At the r2SCAN meta-GGA level, lanthanum-doped bulk AlN in the graphite-like hexagonal phase (sheets held planar, 16.7% doping on a cation basis, dopants filling neighboring sheets one by one) (supercell of Al40La8N48, σij = 0 for all components) (remark: not checked against measurements) shows a lattice constant a of 3.464 Å and a lattice constant c of 4.575 Å.

According to transition-state theory on optB88-vdW//r2SCAN+rVV10, MoO2Cl2 adsorbed on a full inhibitor layer of aniline (bound by aniline → C6H6N* + ½ H2; 2.0 per nm²) on clean W(110) (1.48 nm² surface unit cell, gas-phase pressure of 10 Pa) (remark: not checked against measurements; with estimated vibrations) has a log10 of the equilibrium fractional coverage by the intact molecule, ignoring reactions (400 °C) of 0.0.

At the LAK on r2SCAN geometries level, a Zn atom (bonded to 4 O; 2.39 Å from the defect) at interstitial H (charge -1; as a hydroxyl; nearest metals Zn at 2.4 Å, Zn at 2.6 Å, Zn at 2.7 Å, Zn at 2.7 Å and Zn at 2.9 Å) in amorphous In-Zn-O with In:Zn = 1:1 (remark: such values missed their lab check; a learned potential made the glass; it may ionize in a larger cell; metals trap two of the electrons, and in HSE06 such forms are almost never as stable as charge +1; includes a lasting rearrangement of the glass) shows a quadrupole coupling C_Q of ⁶⁷Zn of 18.0 MHz.

According to r2SCAN+rVV10, the etch step *Mo + *I → MoI(g) (the Mo is an adatom, and takes I from the terrace) on Mo(110) with a terrace I density of 0.9 per nm² (surface unit cell of 1.12 nm²) (remark: not checked against measurements; the open-shell product is less sure) has an overall barrier (largest rise from any state to a later one, desorption included) of 5.93 eV.

According to RPBE + dilute-defect thermodynamics, a Si_i center in pentatungsten trisilicide (W5Si3) in I4/mcm, no. 140 (remark: not checked against measurements) has an effective formation energy at low temperature (stoichiometric crystal) of 5.10 eV.

According to PBE0-D3(BJ)//ωB97X-D3(BJ), gaseous VCl2 (name: vanadium dichloride) (remark: not checked against measurements) has a vertical ionization energy of 9.31 eV, an adiabatic ionization energy of 9.04 eV, a vertical electron affinity of 1.45 eV, an adiabatic electron affinity of 1.62 eV and an anion vertical detachment energy of 1.89 eV.

According to r2SCAN meta-GGA, an O atom (bonded to 3 In; 2.99 Å from the defect) at interstitial H (charge -1; as H on metal; nearest metals Zn at 1.7 Å, In at 1.8 Å, Zn at 2.6 Å, Zn at 3.1 Å and Ga at 3.2 Å) in amorphous indium gallium zinc oxide with an atomic ratio of In:Ga:Zn = 5:1:3 (remark: not checked against measurements; a learned potential made the glass; usually not the lowest form at this charge; without the cell's charged background, about 0.2 eV higher per unit of positive charge; with the core hole its sign may differ) has an initial-state O 1s binding-energy shift (relative to its element's mean in the defect-free film) of -0.36 eV and an initial-state O 1s binding-energy shift (relative to the same atom without the defect) of 0.00 eV.

At the PBEsol on HSE06 geometries level, the P_Si–V_O center in quartz (silicon(IV) oxide) in P3221, no. 154 (charge 0, spin 1/2, about C1 symmetry, nucleus: P with 3 O at 1.60 to 1.64 Å, part of the defect, 2.62 Å from the atom with the most spin) shows a net spin on the atom (in its Voronoi cell) of 0.287 electrons.

According to rev-vdW-DF2//r2SCAN+rVV10, the reaction Ga* + 3 F* + 2 HCl(g) → Ga vacancy + GaFCl2(g) + 2 HF(g) at a top Ga atom (originally bonded to 5 F) on amorphous GaF3 (1.39 nm² cell) (remark: r2SCAN+rVV10 missed its lab check on which materials etch; one site of one small amorphous model) has an overall reaction energy per atom removed of 1.69 eV.

According to RPBE//rev-vdW-DF2, Si-terminated TiSi(210) (lattice parameters b < c < a) covered with atomic nitrogen (0.97 nm² surface supercell) (remark: not checked against measurements; the surface itself rearranges; the thin slab's top layer has slid) has a mean formation energy per adsorbate (14.4 per nm², against N2(g)) of -0.46 eV.

According to transition-state theory on rev-vdW-DF2//r2SCAN+rVV10 (no better than guessing on published processes), the initial uptake of trimethylaluminium after the inhibitor bis(dimethylamino)dimethylsilane (100 Pa; a layer with a one-molecule gap in each cell wherever it stays) on clean tungsten (110) versus OH-terminated amorphous SiO2 (4.1 OH/nm²) (precursor pressure at the surface 10 Pa) (remark: this method missed its lab check on sticking probabilities; first steps on ideal surfaces, not a film's selectivity; one patch of a glass that a learned potential made; the slab has a lower form; this approach missed its lab check on selectivity; uptake on SiO2 may be too high; uptake on W(110) may be too high) has a log10 of the uptake rate on W(110) over that on SiO2 (150 °C) of 1.8 and a log10 of the uptake rate on W(110) over that on SiO2 (250 °C) of 2.3.

According to rev-vdW-DF2, the C18H40Cl2N2Si4 crystal (molecular crystal, space group P21/c, Z = 2 in the primitive cell) has a shortest intermolecular C-H contact of 2.87 Å.